Crystal; Symmetry; Case; Method; Result
NaFeF3; Cmcm; +1.5% (010) biaxial strain, out-of-plane dimension fixed; DFT-PBE; "avg. NN distance rNN 2.155 Å; shortest Na nearest-neighbour distance 2.349 Å; distance from sodium to the furthest atom in its first coordination sphere 2.635 Å"
Na2Zn2O3; P43212; +2% (100) biaxial strain, out-of-plane dimension fixed; DFT (r2SCAN); "avg. NN distance rNN 2.064 Å; shortest Na nearest-neighbour distance 2.341 Å; distance from sodium to the furthest atom in its first coordination sphere 2.555 Å"
Ti3SiO8; Cmmm; shear strain of +2.4% between the [010] and [100] directions; DFT-PBEsol; "avg. NN distance rNN 1.858 Å; shortest O nearest-neighbour distance 1.788 Å; distance from oxygen to the furthest atom in its first coordination sphere 1.978 Å"
Nb2AsP; Imm2; +1% uniaxial strain along [100], other dimensions held; DFT-PBE; "avg. NN distance rNN 2.577 Å; shortest As nearest-neighbour distance 2.625 Å; distance from arsenic to the furthest atom in its first coordination sphere 2.637 Å"
MnCoSb2As2; Pm; shear strain of +3.6% between the [010] and [001] directions; DFT-PBE; "avg. NN distance rNN 2.437 Å; shortest Co nearest-neighbour distance 2.356 Å; distance from cobalt to the furthest atom in its first coordination sphere 2.592 Å"
Al2O3; R3m; -3% (0001) biaxial strain, out-of-plane dimension fixed; DFT-PBE; "avg. NN distance rNN 1.847 Å; shortest O nearest-neighbour distance 1.703 Å; distance from oxygen to the furthest atom in its first coordination sphere 1.979 Å"
SiGe2N4; P21/m; shear strain of +3% between the [001] and [010] directions; DFT-PBE; "avg. NN distance rNN 1.788 Å; shortest N nearest-neighbour distance 1.740 Å; distance from nitrogen to the furthest atom in its first coordination sphere 1.871 Å"
CoBr2; -; sheet; DFT-PBEsol; "avg. NN distance rNN 2.529 Å; thickness between the outermost atoms 2.861 Å; unit-cell edge length a 3.612 Å; mean distance between the bromine site and the 3 closest atoms 2.529 Å"
marcasite FeTe2; Pnnm; +2% uniaxial strain along [010], other dimensions held; DFT-PBE; "avg. NN distance rNN 2.576 Å; shortest Te nearest-neighbour distance 2.576 Å; distance from tellurium to the furthest atom in its first coordination sphere 2.596 Å"
MgP2SnS6; -; sheet, in-plane strain: -1.6%, biaxial; DFT (r2SCAN); "avg. NN distance rNN 2.171 Å; thickness between the outermost atoms 3.390 Å; shortest S nearest-neighbour distance 2.024 Å; distance from sulfur to the furthest atom in its first coordination sphere 2.024 Å"
SrSm; R-3m; lattice parameters set to CaSm values; DFT-PBE; "avg. NN distance rNN 3.826 Å; mean distance between the strontium site and the 12 closest atoms 3.858 Å"
Ga2AsSb; R3m; on the lattice of In2AsSb; DFT (LDA); "avg. NN distance rNN 2.637 Å; mean distance between the gallium site and the 4 closest atoms 2.696 Å"
CoNiSi2; Pmn21; +2% biaxial strain in the (100) plane, other dimensions held; DFT-PBE; "avg. NN distance rNN 2.307 Å; shortest Co nearest-neighbour distance 2.322 Å; distance from cobalt to the furthest atom in its first coordination sphere 2.794 Å"
WRe2S3Se3; -; sheet, +1% biaxial strain in its plane; DFT-PBEsol; "avg. NN distance rNN 2.422 Å; thickness between the outermost atoms 3.405 Å; shortest W nearest-neighbour distance 2.415 Å; distance from tungsten to the furthest atom in its first coordination sphere 2.553 Å"
Co3Au3Sn2; R-3m; on the lattice of Co3Cu3Sn2; DFT-PBEsol; "avg. NN distance rNN 2.418 Å; mean distance between the gold site and the 14 closest atoms 2.818 Å"
Cd3S2Te; P3m1; -3% (0001) biaxial strain, out-of-plane dimension fixed; DFT (LDA); "avg. NN distance rNN 2.499 Å; shortest Te nearest-neighbour distance 2.680 Å; distance from tellurium to the furthest atom in its first coordination sphere 2.721 Å"